Compound & Symmetry & Case & Theory & Remark & Result \\
\hline
Au3Cu & Pm-3m & +2% biaxial strain in the (110) plane & HSE06 & doubtful & density of states within about 0.2 eV of the Fermi level 0.267 states/eV per atom; mean Fermi velocity 10.52 10⁵ m/s \\
Ga2PdCo2IrMn2 & P-4m2, #115 & 2 GPa & PBEsol & - & density of states within about 0.2 eV of the Fermi level 0.393 states/eV per atom; spin polarisation near the Fermi level 57.99 %; largest spin moment on one atom 3.111 μB \\
ZnRh2Ba2 & R-3m, #166 & +0.8% (10-10) biaxial strain & vdW-DF-C09 & - & density of states within about 0.2 eV of the Fermi level 0.946 states/eV per atom \\
Al3Rh5 & Cmmm, #65 & (010) biaxial strain, ε∥ = +2%, ε⊥ = 0 & PBEsol & - & density of states within about 0.2 eV of the Fermi level 0.694 states/eV per atom; energy relative to the unstrained cell 15.98 meV/atom; mean in-plane stress, positive in tension 8.997 GPa \\
NiFe2 & Immm, #71 & (010) biaxial strain, ε∥ = +2%, ε⊥ = 0 & BEEF-vdW & - & density of states within about 0.2 eV of the Fermi level 0.806 states/eV per atom; mean Fermi velocity 3.188 10⁵ m/s; spin polarisation near the Fermi level -63.87 %; largest spin moment on one atom 2.629 μB \\
Sn2C5Si & Pmm2, #25 & - & PBEsol & - & density of states within about 0.2 eV of the Fermi level 0.282 states/eV per atom \\
TiMnSe4 & C2/m & - & r²SCAN+rVV10 & - & density of states within about 0.2 eV of the Fermi level 0.273 states/eV per atom; spin polarisation near the Fermi level 66.59 %; shear modulus (Hill average) 19.51 GPa; Young's modulus (Hill average) 49.28 GPa; largest spin moment on one atom 3.361 μB; Poisson's ratio (Hill average) 0.263 \\
Cu3AsS4 & Pm, #6 & - & HSE06 & - & density of states within about 0.2 eV of the Fermi level 0.247 states/eV per atom \\
CrRh6Ag & P4/mmm & - & MS-PBEl & - & density of states within about 0.2 eV of the Fermi level 0.988 states/eV per atom; spin polarisation near the Fermi level 25.55 %; largest spin moment on one atom 2.228 μB \\
Lu2CuN3 & Immm & on the lattice of La2CuN3 & HSE06 & - & density of states within about 0.2 eV of the Fermi level 0.347 states/eV per atom \\
IrSe2 & P42/mnm & - & SCAN & - & density of states within about 0.2 eV of the Fermi level 1.079 states/eV per atom \\
PuNTe & P4/nmm, #129 & - & r²SCAN+D3(BJ) & - & density of states within about 0.2 eV of the Fermi level 0.606 states/eV per atom; spin polarisation near the Fermi level 40.32 %; largest spin moment on one atom 3.543 μB \\
Y2BaN2 & I4/mmm, #139 & lattice fixed to that of BaY2O2 & SCAN & - & density of states within about 0.2 eV of the Fermi level 1.057 states/eV per atom \\
MnTi4 & I4/m, #87 & - & r2SCAN & - & density of states within about 0.2 eV of the Fermi level 1.114 states/eV per atom \\
neptunium dihydride & Fm-3m, #225 & +2.4% (001) biaxial strain & rVV10 & not the ground state & density of states within about 0.2 eV of the Fermi level 1.290 states/eV per atom; mean Fermi velocity 1.385 10⁵ m/s; spin polarisation near the Fermi level 70.97 %; largest spin moment on one atom 3.103 μB; energy relative to the unstrained cell 3.562 meV/atom; mean in-plane stress, positive in tension 1.839 GPa \\
MnP-type zirconium monotelluride & Pnma, #62 & 3 GPa & LDA & - & density of states within about 0.2 eV of the Fermi level 0.420 states/eV per atom \\